r2SCAN-D4//PBE0-D3(BJ) run on gas-phase reaction [MoEt4]2 → 2 MoEt4 (remark: not checked against measurements; a ground state's spin is unsure; the dimer is a loose pair) finished: ΔH_298K of dissociation = 16.5 kJ/mol
PBE0-D3(BJ) run on gas-phase reaction [Mg(NHtBu)2]2 → 2 Mg(NHtBu)2 (remark: not checked against measurements) finished: ΔH_298K of dissociation = 263.4 kJ/mol, ΔS of reaction at T = 298 K and p = 1 bar = 228 J/(mol K)
r2SCAN-D4//PBE0-D3(BJ) run on gas-phase reaction [Sc(iBu)3]2 → 2 Sc(iBu)3 (remark: not checked against measurements) finished: ΔH_298K of dissociation = 174.2 kJ/mol
ωB97M(2)//PBE0-D3(BJ) run on gas-phase reaction [Ge(OiPr)2]2 → 2 Ge(OiPr)2 (remark: not checked against measurements) finished: ΔH_298K of dissociation = 101.7 kJ/mol
r2SCAN-D4//PBE0-D3(BJ) run on gas-phase reaction [BeF2]2 → 2 BeF2 (remark: not checked against measurements) finished: ΔH_298K of dissociation = 157.8 kJ/mol
ωB97M-V//PBE0-D3(BJ) run on the gas-phase reaction [Mg(SH)2]2 → 2 Mg(SH)2 (remark: not checked against measurements) finished: ΔH_298K of dissociation = 176.4 kJ/mol, Gibbs free energy of reaction at 298 K and 1 bar = 123 kJ/mol, Gibbs free energy of reaction at 500 K and 1 bar = 86 kJ/mol, Gibbs free energy of reaction at 700 K and 1 bar = 51 kJ/mol
ωB97M(2)//PBE0-D3(BJ) run on gas-phase reaction [BMe2(OMe)]2 → 2 BMe2(OMe) (remark: not checked against measurements) finished: ΔH_298K of dissociation = 24.9 kJ/mol
PBE0-D3(BJ) run on gas-phase reaction [TiCl4]2 → 2 TiCl4 (remark: not checked against measurements; the dimer is a loose pair) finished: ΔH_298K of dissociation = 13.0 kJ/mol, ΔS of reaction at T = 298 K and p = 1 bar = 128 J/(mol K)
ωB97M-V//PBE0-D3(BJ) run on gas-phase reaction [AgMe]2 → 2 AgMe (remark: not checked against measurements) finished: ΔH_298K of dissociation = 78.1 kJ/mol, Gibbs free energy of reaction at 298 K and 1 bar = 44 kJ/mol, Gibbs free energy of reaction at 500 K and 1 bar = 19 kJ/mol, Gibbs free energy of reaction at 700 K and 1 bar = -6 kJ/mol
ωB97M-V//PBE0-D3(BJ) run on gas-phase reaction [ZnPh2]2 → 2 ZnPh2 (remark: not checked against measurements; the dimer is a loose pair) finished: ΔH_298K of dissociation = 56.5 kJ/mol, Gibbs free energy of reaction at 298 K and 1 bar = 2 kJ/mol, Gibbs free energy of reaction at 500 K and 1 bar = -39 kJ/mol, Gibbs free energy of reaction at 700 K and 1 bar = -80 kJ/mol
r2SCAN-D4//PBE0-D3(BJ) run on gas-phase reaction [GaMe2Br]2 → 2 GaMe2Br finished: ΔH_298K of dissociation = 102.7 kJ/mol
CCSD(T)//PBE0-D3(BJ) run on gas-phase reaction [Ba(NMe2)2]2 → 2 Ba(NMe2)2 (remark: not checked against measurements) finished: ΔH_298K of dissociation = 227.5 kJ/mol
CCSD(T)//PBE0-D3(BJ) run on gas-phase reaction [B(SH)3]2 → 2 B(SH)3 (remark: not checked against measurements; the dimer is a loose pair) finished: ΔH_298K of dissociation = 12.4 kJ/mol
r2SCAN-D4//PBE0-D3(BJ) run on gas-phase reaction Hf2Br8 → 2 HfBr4 (remark: not checked against measurements) finished: dissociation enthalpy (T = 298 K) = 14.9 kJ/mol
r2SCAN-D4//PBE0-D3(BJ) run on gas-phase reaction [Ca(OMe)2]2 → 2 Ca(OMe)2 (remark: not checked against measurements) finished: ΔH_298K of dissociation = 228.7 kJ/mol
RPBE//PBE0-D3(BJ) run on the gas-phase reaction Mo2O4Br4 → 2 MoO2Br2 (remark: not checked against measurements) finished: dissociation enthalpy (T = 298 K) = -19.2 kJ/mol
ωB97M(2)//PBE0-D3(BJ) run on gas-phase reaction [InF]2 → 2 InF finished: ΔH_298K of dissociation = 134.2 kJ/mol
PBE0-D3(BJ) run on gas-phase reaction [TaI5]2 → 2 TaI5 (remark: not checked against measurements) finished: ΔH_298K of dissociation = 76.1 kJ/mol, ΔS of reaction at T = 298 K and p = 1 bar = 205 J/(mol K)
ωB97M(2)//PBE0-D3(BJ) run on gas-phase reaction [TaF5]2 → 2 TaF5 (remark: not checked against measurements) finished: ΔH_298K of dissociation = 114.3 kJ/mol
CCSD(T)//PBE0-D3(BJ) run on gas-phase reaction [BMe3]2 → 2 BMe3 (remark: not checked against measurements; the dimer is a loose pair) finished: ΔH_298K of dissociation = 7.3 kJ/mol
r2SCAN-D4//PBE0-D3(BJ) run on gas-phase reaction [AlH2(NEtMe)]2 → 2 AlH2(NEtMe) (remark: not checked against measurements) finished: ΔH_298K of dissociation = 231.5 kJ/mol
r2SCAN-D4//PBE0-D3(BJ) run on gas-phase reaction [W(OEt)5]2 → 2 W(OEt)5 (remark: not checked against measurements; a ground state's spin is unsure) finished: ΔH_298K of dissociation = 153.0 kJ/mol
ωB97M-V//PBE0-D3(BJ) run on gas-phase reaction [Sc(NHMe)3]2 → 2 Sc(NHMe)3 (remark: not checked against measurements) finished: ΔH_298K of dissociation = 248.8 kJ/mol, Gibbs free energy of reaction at 298 K and 1 bar = 190 kJ/mol, Gibbs free energy of reaction at 500 K and 1 bar = 148 kJ/mol, Gibbs free energy of reaction at 700 K and 1 bar = 107 kJ/mol
ωB97M-V//PBE0-D3(BJ) run on gas-phase reaction [V(SMe)4]2 → 2 V(SMe)4 (remark: not checked against measurements; a ground state's spin is unsure) finished: ΔH_298K of dissociation = 112.8 kJ/mol, Gibbs free energy of reaction at 298 K and 1 bar = 43 kJ/mol, Gibbs free energy of reaction at 500 K and 1 bar = 2 kJ/mol, Gibbs free energy of reaction at 700 K and 1 bar = -37 kJ/mol